DFT results

| crystal | functional | net moment μ_net with unconstrained spin directions [μB per formula unit] |
|---|---|---|
| MnGeO₃ perovskite | r2SCAN, by a search for non-collinear orders | 0.00 |